rev-vdW-DF2 run on Ru(dmpd)2 adsorbed on Ru(0001) precovered with 5.0 O per nm², 1.59 nm² cell, dmpd: 2,4-dimethylpentadienyl (remark: this method missed its lab check on clean surfaces) finished: energy of adsorption (negative = exothermic) = -1.28 eV, shift in adsorption energy vs. the clean surface (positive if weaker) = 0.17 eV
PBE0-D3(BJ)//ωB97X-D3(BJ) run on the gas-phase silylation MoH2(EtCp)2 + SiH4 → MoH2(EtCp)(SiH3) + EtCpH, EtCpH: 1-ethylcyclopentadiene (remark: not checked against measurements; the saddle lies below the separated products; part of the path wasn't followed, so the barrier may be higher) finished: activation enthalpy at 298 K relative to the separated reactants on the singlet surface = 149.4 kJ mol⁻¹